Within r2SCAN with half a core hole, an O atom (neighbours In at 2.12 Å (which has 4 O), In at 2.15 Å (5 O), Zn at 2.15 Å (4 O); 2.22 Å from the defect) at an O vacancy (charge +2; the missing O was bonded to 1 In, 1 Ga and 1 Zn; nearest metals In at 1.8 Å, Zn at 2.1 Å, Ga at 2.5 Å, Zn at 2.8 Å and Zn at 3.1 Å) in low-density a-InGaZnO4 model with ρ = 5.24 g·cm⁻³ (remark: such values missed their lab check; a learned potential made the glass; includes a lasting rearrangement of the glass) is found to have a shift of the onset of the O K-edge absorption (relative to the same atom without the defect) of -0.97 eV and a shift of the centroid of the O K-edge absorption (relative to the same atom without the defect) of -0.91 eV.